Computed values

* largely disordered AgPb on amorphous HfO2 with 4.5 O/nm² between them: DFT (r2SCAN) (remark: a learned potential made the glass) work function of the metal surface exposed by separating the interface 4.606 eV
* Ru (0001)/rutile-type MgF₂ (110): r²SCAN+rVV10 interfacial separation 2.16 Å
* monolayer PtSeS stacked on monolayer WTe₂: HSE06 with r²SCAN's spin-orbit shift (remark: unreliable, as it has next to no gap) calculated band gap of the bottom layer 1.139 eV, calculated band gap of the top layer 2.111 eV
* CoSi2 on Ga2AsSb(110): DFT (r2SCAN) interfacial energy per unit area (γ_int) 1.29 J/m^2
* NiWO₄ (010) (P2/c) covered by Co (10-11) (P6₃/mmc): r²SCAN+rVV10 with HSE06 band edges (remark: this method failed a lab check: a barrier's change between two metals on one substrate) Ec − EF at the interface 0.84 eV, EF − Ev at the interface 3.05 eV
* Pt(001) on TeO2(100) (paratellurite structure): r²SCAN+rVV10 with HSE06 band edges Ec − EF at the interface 2.21 eV
* Ag (111)/MnP-type PtSi (210): r²SCAN+rVV10 ideal work of separation (W_sep) 2.10 J/m^2, work of adhesion (capped at twice the metal surface energy) 2.10 J/m^2, equilibrium contact angle 46 °, interfacial separation 1.96 Å
* interface of GaSb₀.₈₇₅As₀.₁₂₅ with GaSb, pseudomorphic on GaSb(001): HSE06+SOC conduction-band edge of the second layer above that of the first layer 0.162 eV, valence-band edge of the first layer above that of the second layer -0.011 eV, calculated band gap of the first layer 0.438 eV, calculated band gap of the second layer 0.589 eV
* ZnSe (110) (F-43m)/InP (110) (F-43m) interface: r²SCAN+rVV10 with dielectric-dependent hybrid r²SCAN band edges valence-band edge of the film above that of the substrate -0.62 eV
* NbAs (101) (I4₁md)/TaSe₃ (10-1) (P2₁/m) junction: r²SCAN+rVV10 separation work 1.44 J/m^2, smallest cross-interface atomic separation 2.56 Å, Φ(film) − Φ(substrate) -0.77 eV
* PbZrO₃ (100) (Pbam)/RbCl (110) (Fm-3m) junction: r²SCAN+rVV10 separation work 0.50 J/m^2, smallest cross-interface atomic separation 2.67 Å, interface dipole barrier -0.12 eV
* AgAl/Al₂O₃ interface: r²SCAN with HSE06 band edges (remark: a learned potential made the glass; doubtful) EF − Ev at the interface 4.629 eV
* VPd₂–β-Ga₂O₃ (001) interface: r²SCAN with HSE06 band edges (remark: this method failed its lab check) Ec − EF at the interface 0.49 eV, EF − Ev at the interface 3.70 eV
* TiAl₃ (101) (I4/mmm)/Fe (110) (Im-3m) junction: r²SCAN+rVV10 separation work 4.11 J/m^2, smallest cross-interface atomic separation 2.38 Å, Φ(film) − Φ(substrate) -0.54 eV
* amorphous Ta0.6P0.4O2.5 on Si: DFT (r2SCAN) (remark: a learned potential made the glass; this method failed its lab check) volumetric mass density of the gate dielectric 4.728 g cm⁻³, insulator's high-frequency relative permittivity ε∞ 3.020
* Ag(111) on TiSi(210) (FeB structure): r²SCAN+rVV10 ideal work of separation (W_sep) 1.95 J/m^2, work of adhesion (capped at twice the metal surface energy) 1.95 J/m^2, equilibrium contact angle 55 °, interfacial separation 2.04 Å